DFT results

Si(001)-(2×1):Cl with rebonded SB steps, reaction PH3(g) + Cl* → PH2* + HCl(g) (exchange with a surface group; the two bonds swap partners) at a surface Si atom that is rebonded to a step, A = 4.73 nm² per surface cell
functional: HSE06-D3(BJ)//r2SCAN+rVV10
remark: not checked against measurements; a higher saddle may lie on the way; the saddle covers only a later part of the step; the saddle covers only part of the step
ΔE‡_rev (adsorbed products): 0.13 eV

α-cristobalite SiO2(101) with 4.9 single silanols per nm², reaction Zr-O-H* + SiH3(NiPr2) → Zr-O-SiH3* + HNiPr2 (next cycle's ligand exchange; following O-H* + ZrCl4 → O-ZrCl3* + HCl and then O-ZrCl3* + H2O → O-ZrCl2(OH)* + HCl and then O-ZrCl2(OH)* + H2O → O-ZrCl(OH)2* + HCl and then O-ZrCl(OH)2* + H2O → O-Zr(OH)3* + HCl; the grafted Zr is bonded to one O and one OH of the surface), 1.63 nm² cell
functional: RPBE//r2SCAN+rVV10
remark: r2SCAN+rVV10 missed its lab check on barriers; a higher saddle may lie on the way; the by-product is still bonded
reverse activation energy (largest rise from a minimum to a saddle point): 0.80 eV
effective barrier with desorption included (largest climb from any state to a later one along the reaction path): 0.66 eV

otherwise H-covered Ge(001)-2×1, reaction SiH3* + H* → SiH2* + H2(g) (elimination from an adsorbed fragment; the group's H leaves with the other site's H) at neighbouring atoms of two dimers in one row (Ge-SiH3 and Ge-H), 2.56 nm² cell
functional: RPBE//r2SCAN+rVV10
remark: not checked against measurements
ΔE‡_rev (adsorbed products): 1.38 eV

Ge dangling bond back-bonded to two Ge and one O near the Al2O3/Ge(001) interface, 0.3 Å into the Ge from interface 2, the lower (001) face of Ge against Al2O3, total charge 0, reaction: Ge-H → H in one of that atom's back bonds
functional: RPBE
remark: one path at one site in one model; the products have a lower arrangement; not checked against measurements
Ea,rev: 0.22 eV
reaction energy: 0.51 eV

slab of AlN(0001) with H2O on one quarter of the topmost Al atoms and OH on all the others, etch step *Al + *OH + HCl(g) → *Al-Cl + H2O(g) (HCl turning OH into H2O), simulation cell of 1.00 nm²
functional: RPBE//r2SCAN+rVV10
remark: not checked against measurements; a higher saddle may lie on the way; other bonds change too; the polar slab has an unscreened field; the saddle covers only a later part of the step; the saddle covers only part of the step; the saddle may be that of another motion; the surface is metastable, as it has a lower form
ΔE‡_rev (adsorbed products → TS): -0.24 eV

clean m-HfO2(-111), etch step *HfBr + HBr(g) → *HfBr-Br + H (on 1 O), where Br is shared with Hf (HBr splitting its H-Br bond; once the site has reacted with 1 HBr), surface area of 1.31 nm² per cell
functional: HSE06-D3(BJ)//r2SCAN+rVV10
remark: not checked against measurements; the product isn't quite the equation's; the saddle may be that of another motion
reverse activation barrier relative to an intermediate: 0.79 eV

V_O defect in the vicinity of the interface between a-Al2O3 and the (11-20) surface of ZnO, 0.5 Å into the ZnO from interface 1, total charge +2, reaction: H in the O vacancy + H on a nearby anion → the vacancy + H2
functional: HSE
remark: one path at one site in one model; not checked against measurements
Ea,rev: 0.11 eV

fluorinated anatase TiO2(101), with 5.2 terminal F and 5.2 bridging F per nm², etch step *TiF2 + *O + HF(g) + H2O(g) → *TiF2-F + *O-H + H2O(g), where F is shared with Ti (HF splitting its H-F bond over TiF2 and O, with H2O as the proton's relay), surface area of 1.16 nm² per cell
functional: HSE06-D3(BJ)//r2SCAN+rVV10
remark: not checked against measurements; a higher saddle may lie on the way; the product is barely a minimum; the saddle covers only a later part of the step; the saddle covers only part of the step
barrier for the reverse step, starting from the adsorbed products: 0.02 eV

clean m-ZrO2(-111), etch step *ZrBr + HBr(g) → *ZrBr-Br + H (on 1 O), where Br is shared with Zr (HBr splitting its H-Br bond; once the site has reacted with 1 HBr), surface area of 1.33 nm² per cell
functional: HSE06-D3(BJ)//r2SCAN+rVV10
remark: not checked against measurements; a barrierless path may exist; a higher saddle may lie on the way; other bonds change too; the product isn't quite the equation's; the saddle covers only a later part of the step; the saddle covers only part of the step
reverse activation barrier relative to an intermediate: 0.79 eV

SiO2 on Si(001) (model 2), Si dangling bond (backed by three Si, a model of the Pb1 centre) near the interface, 1.1 Å into the Si from interface 2, total charge 0, reaction: Si• + HF → Si-F + H
functional: r²SCAN
remark: one path at one site in one model; the released atom ends up bonded, not free; an end point may not be fully relaxed; the products have a lower arrangement; not checked against measurements
Ea,rev: 1.47 eV
reaction energy: -0.19 eV

β-Si3N4(0001) surface with 6.0 OH groups and 6.0 NH groups per nm², etch step (*N)2Si(OH)2 + H2O(g) → (*N)Si(OH)3 + *NH (H2O breaking the Si-N back bond; once the site has reacted with 1 H2O; the site also has a dative bond to *NH2), simulation cell of 1.50 nm²
functional: HSE06-D3(BJ)//r2SCAN+rVV10
remark: r2SCAN+rVV10 missed its lab check on barriers; a higher saddle may lie on the way; includes the relief of any strain from the step before; other bonds change too; the surface is metastable, as it has a lower form
Ea,rev: 2.12 eV